Relaxed structures from a DFT study of the aqueous cleavage of the Si-N bond of Si(NH2)2(OH)-NHSiH3 (a cluster model of silicon nitride) by H3PO4; 6 further explicit waters

They can include metastable forms and fragments. Learned potentials proposed many of the starting structures.

The reactants' complex (24 H, 3 N, 11 O, 1 P and 2 Si atoms, singlet), relaxed in B3LYP-D4 in a continuum of water:
41
pbc="F F F"
N -0.046 3.963 1.799
Si -0.194 2.376 1.23
N 1.24 2.199 0.088
O 0.003 1.188 2.314
N -1.631 2.21 0.348
Si -2.38 3.302 -0.769
O -0.43 -1.452 -0.232
P 0.572 -2.068 0.73
O 1.767 -2.714 -0.098
O 1.105 -1.122 1.779
O -0.057 -3.309 1.477
O 0.617 0.34 -1.944
O -1.386 -4.963 -0.059
O 3.235 0.418 1.093
O -1.686 -3.079 -2.003
O -2.823 -0.511 0.648
O 3.082 -0.83 -1.391
H -0.842 4.423 2.238
H 0.832 4.319 2.172
H 0.993 1.592 -0.729
H 2.066 1.745 0.532
H 0.376 0.285 2.08
H -2.106 1.3 0.454
H -1.337 4.057 -1.508
H -3.27 4.294 -0.108
H -3.197 2.512 -1.724
H -0.553 -3.97 0.89
H 2.297 -2.039 -0.634
H 1.551 3.099 -0.296
H 0.062 0.51 -2.719
H 0.135 -0.324 -1.384
H -1.523 -4.395 -0.861
H -0.836 -5.704 -0.359
H 3.936 0.476 1.758
H 2.549 -0.197 1.456
H -1.12 -3.201 -2.78
H -1.197 -2.44 -1.424
H -3.466 -0.724 -0.045
H -1.97 -0.897 0.329
H 2.306 -0.353 -1.763
H 3.32 -0.316 -0.587

The products' complex (24 H, 3 N, 11 O, 1 P and 2 Si atoms, singlet), relaxed in B3LYP-D4 in a continuum of water:
41
pbc="F F F"
N -1.68 -2.426 -0.749
Si -0.519 -1.965 0.743
N 0.645 -1.514 2.198
O -1.582 -2.587 1.852
N 1.84 0.93 -1.471
Si 1.684 -0.18 -2.802
O -0.743 2.056 -0.197
P -1.27 1.021 0.77
O -0.642 -0.365 0.301
O -0.696 1.271 2.23
O -2.759 0.894 0.896
O -4.166 -1.033 -0.309
O -1.507 1.703 -2.807
O 2.818 -0.056 0.92
O 1.203 3.845 0.344
O 1.786 2.037 2.35
O 0.741 -2.839 0.114
H -1.305 -2.08 -1.639
H -2.621 -1.992 -0.644
H 1.503 -1.057 1.843
H 0.933 -2.336 2.736
H -2.431 -2.942 1.553
H 0.959 1.308 -1.102
H 2.993 -0.851 -3.001
H 1.303 0.457 -4.092
H 0.656 -1.185 -2.457
H -1.827 -3.434 -0.867
H 2.475 1.714 -1.634
H 0.206 -0.862 2.855
H -3.685 -0.301 0.163
H -4.709 -1.458 0.372
H -0.816 2.109 -3.348
H 0.28 1.556 2.285
H 3.766 -0.242 0.843
H 2.516 0.236 0.008
H 0.799 4.665 0.664
H 0.443 3.245 0.129
H 1.726 2.767 1.688
H 2.266 1.311 1.882
H -1.216 1.85 -1.875
H 0.634 -3.271 -0.745

An intermediate (24 H, 3 N, 11 O, 1 P and 2 Si atoms, singlet), relaxed in B3LYP-D4 in a continuum of water:
41
pbc="F F F"
N 1.176 0.513 0.05
Si -0.422 0.071 1.101
N -2.093 -0.358 2.022
O -0.884 1.654 1.171
N 0.522 -0.728 2.319
Si 2.03 -0.247 3.068
O -0.949 -0.889 -0.16
P -1.378 -0.744 -1.693
O -2.811 -0.316 -1.785
O -0.361 0.155 -2.373
O -1.26 -2.233 -2.22
O 2.065 -0.868 -3.066
O 0.555 3.501 -0.143
O 1.14 -3.164 -1.85
O -3.137 2.169 -0.61
O -0.946 2.839 -2.31
O 1.531 -3.131 0.887
H 0.854 0.713 -0.91
H 1.719 1.325 0.356
H -0.045 -1.239 3
H -2.233 -1.365 2.158
H -0.318 2.359 0.757
H -2.488 2.083 0.115
H 2.297 -1.204 4.164
H 3.125 -0.294 2.071
H 1.974 1.132 3.618
H 1.128 -2.365 1.352
H 0.059 3.361 -0.995
H -0.335 -2.64 -2.087
H 1.196 -0.443 -2.85
H 1.635 -2.399 -2.231
H 0.358 4.412 0.122
H 1.123 -3.91 1.294
H -2.896 -0.029 1.475
H 1.297 -3.131 -0.876
H -3.123 1.277 -1.034
H 2.725 -0.344 -2.587
H -1.791 2.778 -1.812
H -0.691 1.89 -2.411
H 1.823 -0.276 -0.041
H -2.169 0.084 2.944

An intermediate (24 H, 3 N, 11 O, 1 P and 2 Si atoms, singlet), relaxed in B3LYP-D4 in a continuum of water:
41
pbc="F F F"
N -0.081 2.479 0.511
Si 0.58 1.51 -0.788
N -0.365 2.687 -2.104
O -0.393 0.289 -1.414
N 2.094 1.855 -1.552
Si 3.64 1.228 -1.106
O 0.394 -1.828 0.087
P 1.146 -0.938 1.068
O 2.605 -1.557 1.338
O 0.519 -0.784 2.428
O 1.413 0.439 0.389
O -1.067 -2.737 3.468
O -3.064 0.413 -1.547
O -2.007 -2.773 0.872
O 1.773 -2.887 -2.029
O -3.28 -0.574 0.833
O -1.675 0.864 2.145
H -0.469 3.396 0.296
H 0.535 2.571 1.319
H -0.027 3.654 -2.105
H -0.261 2.336 -3.061
H -2.071 0.375 -1.6
H 2.11 2.505 -2.335
H 3.739 -0.252 -1.204
H 4.619 1.804 -2.068
H 4.078 1.615 0.26
H -0.224 -0.595 -1.013
H -1.373 2.727 -1.925
H 2.047 -3.775 -1.757
H -1.649 -2.307 4.113
H -0.459 -2.02 3.153
H -3.266 -0.22 -0.124
H -3.389 -0.152 -2.265
H -1.127 -2.479 0.517
H 3.109 -1.744 0.528
H 1.282 -2.529 -1.252
H -2.806 -1.5 0.824
H -1.234 1.501 1.512
H -2.64 0.051 1.382
H -1.82 -2.891 1.835
H -0.936 0.245 2.37

An intermediate (24 H, 3 N, 11 O, 1 P and 2 Si atoms, singlet), relaxed in B3LYP-D4 in a continuum of water:
41
pbc="F F F"
N -0.053 2.119 -1.266
Si -0.096 1.616 0.404
N 0.949 0.119 0.796
O 1.168 2.676 0.919
N -1.156 2.109 1.668
Si -2.721 1.515 2.086
O -0.844 -2.053 -0.123
P -1.743 -0.985 -0.677
O -1.733 -0.918 -2.239
O -1.478 0.401 -0.09
O -3.241 -1.373 -0.306
O 0.461 -1.333 -3.434
O 1.558 -2.776 -1.366
O 0.803 -0.456 3.629
O 3.206 -0.522 -0.92
O 1.889 0.91 -2.817
O -0.945 -2.347 2.637
H 0.24 3.084 -1.419
H -0.873 1.918 -1.835
H 1.877 0.126 0.343
H 0.517 -0.781 0.545
H 1.954 2.694 0.356
H -0.791 2.847 2.267
H -3.749 1.698 1.03
H -2.74 0.088 2.495
H -3.158 2.312 3.267
H -3.912 -0.707 -0.536
H -0.824 -1.071 -2.727
H 1.103 0.071 1.822
H 0.99 -0.503 -3.345
H 0.907 -1.96 -2.81
H 0.742 -2.576 -0.858
H 2.191 -2.064 -1.125
H 0.189 -1.174 3.335
H 1.546 -0.917 4.046
H 4.174 -0.482 -0.92
H 2.905 0.043 -1.673
H 1.203 1.376 -2.249
H 2.229 1.575 -3.435
H -0.913 -2.272 1.654
H -1.829 -2.027 2.872

An intermediate (24 H, 3 N, 11 O, 1 P and 2 Si atoms, singlet), relaxed in B3LYP-D4 in a continuum of water:
41
pbc="F F F"
N -1.089 -1.877 -0.686
Si 0.142 -1.082 0.235
N -0.65 -1.799 1.881
O 1.639 -1.664 0.599
N 0.911 -0.326 -1.399
Si 2.225 -1.236 -2.215
O -0.249 0.444 0.807
P 0.483 1.83 1.1
O 1.244 1.752 2.392
O -0.741 2.819 1.318
O 1.283 2.207 -0.128
O -2.353 2.854 -0.747
O -1.089 0.681 -3.328
O 2.427 -2.411 3.076
O -2.98 0.189 -1.274
O -0.064 3.062 -2.298
O 0.874 -0.362 3.971
H -0.941 -2.067 -1.675
H -1.607 -2.65 -0.272
H 1.271 0.607 -1.112
H -0.549 -2.815 1.98
H 1.932 -1.699 3.55
H -2.625 1.921 -0.903
H 2.29 -0.74 -3.61
H 1.884 -2.672 -2.216
H 3.499 -0.96 -1.526
H 0.164 -0.088 -2.082
H -0.743 1.569 -3.093
H 2.065 -3.242 3.419
H -1.391 2.847 0.541
H 1.872 -2.022 1.492
H -1.852 0.551 -2.727
H 0.686 -0.076 4.876
H -1.653 -1.596 1.937
H 1.013 0.468 3.434
H -3.863 -0.176 -1.434
H -1.655 3.025 -1.42
H 0.325 3.861 -2.682
H 0.501 2.812 -1.518
H -2.415 -0.57 -0.977
H -0.222 -1.368 2.716

An intermediate (24 H, 3 N, 11 O, 1 P and 2 Si atoms, singlet), relaxed in B3LYP-D4 in a continuum of water:
41
pbc="F F F"
N 2.327 0.672 1.231
Si 1.285 -0.527 0.049
N 1.231 0.951 -1.233
O 2.744 -1.053 -0.737
N 0.19 -1.533 -1.003
Si 0.783 -2.474 -2.325
O -0.231 -0.713 3.084
P -1.074 0.1 2.02
O -0.169 0.29 0.793
O -1.623 1.364 2.575
O -2.289 -0.838 1.599
O -1.253 3.392 0.673
O 1.477 3.404 0.585
O -1.431 -3.095 0.638
O -3.277 -0.136 -0.976
O -1.554 1.874 -1.652
O 1.415 -1.689 1.388
H 2.053 1.666 1.165
H 3.326 0.618 1.016
H 0.259 1.2 -1.475
H 1.664 1.824 -0.915
H 3.23 -1.712 -0.224
H -0.693 -1.067 -1.218
H 1.664 -3.572 -1.855
H -0.392 -3.099 -2.996
H 1.515 -1.718 -3.38
H 2.227 0.403 2.213
H -0.8 -2.644 0.002
H 1.705 0.685 -2.099
H 0.486 -1.239 2.578
H -1.415 2.902 -0.166
H 1.822 4.193 1.028
H -1.872 2.306 -2.458
H -2.093 -3.531 0.08
H -1.426 2.727 1.378
H -4.205 0.141 -0.937
H -3.037 -0.354 -0.051
H -2.213 1.162 -1.452
H -2.01 -1.763 1.273
H 0.489 3.469 0.652
H 1.164 -2.588 1.133

An intermediate (24 H, 3 N, 11 O, 1 P and 2 Si atoms, singlet), relaxed in B3LYP-D4 in a continuum of water:
41
pbc="F F F"
N 2.204 0.366 1.418
Si 1.114 -0.731 0.211
N -0.012 -1.677 -1.052
O 2.5 -1.367 -0.608
N 1.128 0.786 -1.043
Si 2.337 0.778 -2.37
O -0.596 -0.986 3.171
P -1.393 -0.242 1.986
O -0.305 0.029 0.89
O -1.912 1.065 2.515
O -2.451 -1.185 1.439
O -1.541 3.022 0.611
O 1.164 3.057 0.832
O -1.722 -3.594 0.459
O -3.261 -0.635 -1.065
O -1.631 1.434 -1.718
O 1.025 -2.006 1.392
H 1.915 1.356 1.432
H 3.205 0.356 1.197
H -0.511 -2.45 -0.58
H -0.743 -1.099 -1.477
H 3.288 -1.536 -0.075
H 1.248 1.655 -0.488
H 2.136 -0.408 -3.222
H 2.057 1.996 -3.172
H 3.696 0.88 -1.81
H 2.115 0.017 2.375
H 0.171 0.923 -1.423
H 0.526 -2.093 -1.817
H 0.089 -1.575 2.75
H -1.625 2.519 -0.23
H 1.531 3.909 0.553
H -1.913 1.81 -2.565
H -2.033 -2.744 0.867
H -1.721 2.35 1.315
H -4.194 -0.377 -1.026
H -3.006 -0.836 -0.123
H -2.268 0.696 -1.526
H -2.466 -3.896 -0.083
H 0.176 3.145 0.76
H 1.677 -2.713 1.3

An intermediate (24 H, 3 N, 11 O, 1 P and 2 Si atoms, singlet), relaxed in B3LYP-D4 in a continuum of water:
41
pbc="F F F"
N -1.116 1.699 -1.296
Si 0.185 0.248 -1.125
N 1.452 -1.172 -0.641
O 1.324 0.99 -2.169
N -0.523 -0.691 -2.461
Si 0.048 -0.807 -4.07
O 2.244 1.007 2.369
P 0.845 1.151 1.846
O 0.81 1.148 0.286
O -0.157 0.101 2.343
O 0.328 2.601 2.273
O -1.184 -3.152 0.252
O 3.954 -0.055 0.553
O -2.16 2.802 1.323
O -2.703 0.775 3.046
O 0.385 -2.583 2.422
O -1.097 -0.544 0.027
H -1.909 1.418 -1.877
H -1.496 2.047 -0.403
H 2.363 -0.79 -0.34
H 1.625 -1.78 -1.444
H 1.997 1.511 -1.712
H -3.269 0.058 2.721
H 1.444 -1.318 -4.164
H -0.827 -1.772 -4.794
H 0.017 0.465 -4.848
H -0.681 2.499 -1.763
H -1.408 -1.162 -2.29
H 1.131 -1.78 0.118
H -1.192 -1.547 -0.02
H -0.572 -3.102 1.031
H 3.375 0.38 1.231
H 0.277 -1.6 2.439
H -2.687 3.605 1.447
H -0.69 -3.627 -0.434
H -1.778 0.472 2.869
H -0.595 2.791 1.936
H 1.34 -2.734 2.356
H -2.549 2.118 1.926
H 4.338 0.676 0.047
H -0.889 -0.345 0.993

An intermediate (24 H, 3 N, 11 O, 1 P and 2 Si atoms, singlet), relaxed in B3LYP-D4 in a continuum of water:
41
pbc="F F F"
N 2.34 1.081 -0.364
Si 0.753 0.439 -1.21
N 1.697 -0.996 -1.903
O 0.583 1.798 -2.126
N -0.833 -0.227 -2.114
Si -2.268 0.887 -2.052
O 0.98 -1.544 1.797
P -0.158 -0.538 1.664
O 0.024 0.18 0.218
O -0.089 0.601 2.673
O -1.523 -1.214 1.597
O -3.732 0.389 1.617
O 1.459 2.677 1.871
O -1.724 -2.562 -0.687
O 3.513 -1.035 1.183
O -2.076 2.442 2.662
O 0.975 -3.172 -0.381
H 3.023 1.504 -1.002
H 2.847 0.338 0.163
H 1.486 -1.191 -2.89
H 1.449 -1.885 -1.365
H 1.193 2.542 -2.012
H -0.643 -0.432 -3.104
H -2.257 1.672 -3.3
H -2.157 1.74 -0.859
H -3.467 0.026 -1.981
H 2.09 1.797 0.35
H -1.117 -1.138 -1.689
H 2.718 -0.907 -1.845
H 0.012 -3.196 -0.573
H -3.319 1.2 1.982
H 0.883 1.935 2.196
H -2.255 2.675 3.585
H -2.584 -2.987 -0.813
H -2.965 -0.235 1.582
H 3.799 -1.775 0.626
H 2.58 -1.263 1.457
H -1.344 1.769 2.703
H -1.753 -2.105 0.203
H 0.843 3.394 1.659
H 1.016 -2.685 0.483

An intermediate (24 H, 3 N, 11 O, 1 P and 2 Si atoms, singlet), relaxed in B3LYP-D4 in a continuum of water:
41
pbc="F F F"
N -0.873 -1.385 1.092
Si -0.678 0.517 0.817
N -0.416 2.444 0.592
O -1.292 0.741 2.387
N 1.156 0.39 1.362
Si 1.585 0.779 3.068
O -1.676 1.541 -2.455
P -1.622 0.36 -1.527
O -0.155 0.203 -0.884
O -2.235 0.653 -0.075
O -2.155 -0.937 -2.089
O -3.37 -2.442 -0.147
O 2.384 -2.174 0.838
O -0.684 -3.198 -2.43
O 1.575 -1.75 -1.713
O 2.689 1.921 -0.565
O 0.664 2.904 -2.212
H -0.731 -1.655 2.069
H -1.819 -1.711 0.83
H 0.119 2.895 1.34
H 0.045 2.692 -0.297
H -1.761 1.565 2.574
H 1.725 0.975 0.708
H 3.063 0.726 3.143
H 1.112 2.143 3.376
H 0.992 -0.247 3.944
H -0.219 -1.937 0.529
H 1.527 -0.568 1.175
H -1.326 2.915 0.577
H -0.204 2.458 -2.4
H -4.181 -1.992 0.129
H 1.923 -2.939 1.213
H 2.033 2.249 -1.221
H -1.235 -2.379 -2.34
H -3.028 -1.906 -0.904
H 1.032 -0.969 -1.456
H 0.89 -2.387 -2.022
H 3.228 1.28 -1.051
H -0.758 -3.45 -3.362
H 2.113 -2.149 -0.118
H 0.562 3.825 -2.493
